Calculated properties

CaS3 (Aea2) | SOGGA | hole effective mass (harmonic mean over directions) 0.583 m_e
ZnMoNb₂ (No. 123), -1.5% uniaxial strain parallel to [110] | r²SCAN | mean atomic volume 16 Å^3/atom
PdCoMn₄Ti₆ (No. 139) | GGA-PBEsol | mean atomic volume 13 Å^3/atom
8H-SiC, uniaxial strain ∥ [1-100]: +3%, transverse dimensions constant | GFN1-xTB (tight binding) | strain-induced change in total energy 12.17 meV atom⁻¹ | applied uniaxial stress (σ > 0 for tension) 11.29 GPa
YMg₂ (No. 227) | r²SCAN | unit cell dimension a 8.551 Å | density 2.922 g/cc | average nearest-neighbor distance ⟨d_NN⟩ 3.197 Å
Ga2Se2Te (R3m) | rVV10 | formation enthalpy -0.3 eV per atom
CuSr₂Ge (No. 38) | OFR2 | density of electronic states g(E) within roughly 0.2 eV on either side of the Fermi level 0.594 states/eV per atom | mean Fermi velocity ⟨v_F⟩ 3.398 10⁵ m/s
Ga₃GdO₆ (No. 146) | GGA-PBEsol | bulk modulus K 174 GPa
RuLaBa₂O₆ (No. 2), +1% biaxial strain parallel to (100), zero out-of-plane strain | HSE (remark: not the ground state; without LO-TO splitting) | highest optical phonon frequency at Γ 741 1/cm
Mo₄V (No. 166) | LDA | calculated VBM–CBM gap 0.0 eV
MgAgAs-type SnAuSc, -2% uniaxial strain parallel to [001] | r²SCAN | density 8.901 g/cc | average nearest-neighbor distance ⟨d_NN⟩ 2.796 Å | smallest first-neighbour distance of gold 2.796 Å | longest center-to-vertex distance in the Au coordination polyhedron 2.796 Å | average transverse strain 0.683 %
AlScN₂ (No. 141), (110)-plane biaxial strain: -3% | r²SCAN+rVV10 | strain-induced change in total energy 34.59 meV atom⁻¹ | mean biaxial stress (tension positive) -19.14 GPa
CuBa₂LiSb₂ (No. 187) | r²SCAN (remark: doubtful: two programs disagree under PBEsol) | average lattice thermal conductivity at 300 K 2.384 W/(m·K) | lattice thermal conductivity perpendicular to the c axis at 300 K 2.507 W/(m·K) | κ_L along the c axis at 300 K 2.138 W/(m·K) | average κ_L at 300 K (isotopically pure) 2.427 W/(m·K)
Zr₃Zn (No. 187) | GGA-PBEsol | formation enthalpy 0.0 eV per atom
Zn₂GeSiSb₂As₂ (No. 5) | r²SCAN | density 5.206 g/cc | average nearest-neighbor distance ⟨d_NN⟩ 2.476 Å | unit cell dimension a 8.288 Å | length of lattice vector b 11.58 Å | c-axis length 5.843 Å | conventional-cell β 134.7 degrees
PbSn₂Ca₃Te₆ (No. 12), (001)-plane biaxial strain: +0.5% | GGA-PBEsol (remark: without LO-TO splitting) | highest optical phonon frequency at Γ 163 1/cm